Calculated properties

* CoSnO4 [P2/c]: r²SCAN+U+rVV10 crystal density 6.59 g/cc, signed distance to the hull of all other phases (positive above) 168 meV atom⁻¹
* vanadium dioxyfluoride (VO2F) [Cc]: r2SCAN E_f -2.61 eV atom⁻¹